Calculated properties

Ga2AlPAs2 (space group I-4m2, tetragonal), -0.8% equibiaxial strain in (001) | r2SCAN meta-GGA | strain along the (001) plane normal 0.710 %
K2MnCl4Br2 (space group I4/mmm), +2.4% biaxial strain in the (001) plane | HSE06 hybrid DFT | strain along the (001) plane normal -2.333 %
AgPbSeF (space group P4/nmm, tetragonal), -0.5% equibiaxial strain in (001) | r2SCAN meta-GGA | strain along the (001) plane normal 0.667 %
CoPt8 (space group I4/mmm), +0.75% biaxial strain in the (001) plane | r2SCAN meta-GGA | strain along the (001) plane normal -0.976 %